Al6P2AsSb3 (space group P3m1) | PET-OMAD-S (machine-learned potential) (remark: without LO-TO splitting) | top optical phonon 416 cm⁻¹
ZnSr2O2ClBr (space group I4mm, no. 107) | MACE-MPA-0 (machine-learned potential) (remark: without LO-TO splitting) | top optical phonon 456 cm⁻¹
HfY2C3 (space group I4/mmm, no. 139) | MACE-MPA-0 (machine-learned potential) (remark: without LO-TO splitting) | top optical phonon 549 cm⁻¹
Cd2AuZn3 (space group R-3m) | MACE-MPA-0 (machine-learned potential) (remark: without LO-TO splitting) | top optical phonon 248 cm⁻¹
AlInAu2S2Se2 (space group C2, no. 5) | r²SCAN (remark: without LO-TO splitting) | top optical phonon 463 cm⁻¹
Ba2HfTiRh2As4 (space group C222), on the lattice of Ba2HfTiRh2P4 | PET-OMAD-S (machine-learned potential) (remark: without LO-TO splitting) | top optical phonon 310 cm⁻¹
In4P3Sb (space group Pmm2, no. 25), keeping the In4As3Sb lattice | GFN1-xTB (tight binding) (remark: without LO-TO splitting) | top optical phonon 307 cm⁻¹
In2Ga3As3Bi2 (space group R3m, no. 160) | GGA-PBEsol (remark: without LO-TO splitting) | top optical phonon 236 cm⁻¹
L12 Pd3Fe, under 5 GPa | HSE (remark: without LO-TO splitting) | top optical phonon 233 cm⁻¹
AgLaOSe (space group P4/nmm, no. 129), uniaxial strain ∥ [001]: +1% | MACE-MPA-0 (machine-learned potential) (remark: without LO-TO splitting) | top optical phonon 424 cm⁻¹
CaAs3 (space group C2/m) | GGA-PBEsol (remark: without LO-TO splitting) | top optical phonon 240 cm⁻¹
Cu2O3 (space group Fdd2, no. 43) | r²SCAN (remark: without LO-TO splitting) | top optical phonon 646 cm⁻¹
Pd2SrSiAs (space group I4mm, no. 107) | PET-OMAD-S (machine-learned potential) (remark: without LO-TO splitting) | top optical phonon 314 cm⁻¹
Ge4S2SeTe (space group Cm, no. 8), under 0.5 GPa | GGA-PBEsol (remark: without LO-TO splitting) | top optical phonon 257 cm⁻¹
HfWC (space group P31m) | PET-OMAD-S (machine-learned potential) (remark: without LO-TO splitting) | top optical phonon 668 cm⁻¹
InCd2AuS4 (space group I-42m, no. 121) | SevenNet-0 (machine-learned potential) (remark: without LO-TO splitting) | top optical phonon 267 cm⁻¹
V3C2N (space group Immm, no. 71) | HSE (remark: without LO-TO splitting) | top optical phonon 713 cm⁻¹
LiCu (space group Pm-3m, no. 221), keeping the PdLi lattice | SevenNet-0 (machine-learned potential) (remark: without LO-TO splitting) | top optical phonon 243 cm⁻¹
SrSn3Te3Se (space group Amm2) | GGA-PBEsol (remark: without LO-TO splitting) | top optical phonon 141 cm⁻¹
Ga4BSb5 (space group I-4) | PET-MAD-S 1.6 (machine-learned potential) (remark: without LO-TO splitting) | top optical phonon 495 cm⁻¹
MgZn2S3 (space group Cmc21) | r²SCAN (remark: without LO-TO splitting) | top optical phonon 353 cm⁻¹
HfTe2 (space group P63mc, no. 186) | rVV10 (remark: without LO-TO splitting) | top optical phonon 175 cm⁻¹
Au2ScLaO6 (space group P2/m, no. 10) | GGA-PBEsol (remark: without LO-TO splitting) | top optical phonon 725 cm⁻¹
CdMg3Te4 (space group P-43m, no. 215), uniaxial strain ∥ [111]: -1.5% | GGA-PBEsol (remark: without LO-TO splitting) | top optical phonon 270 cm⁻¹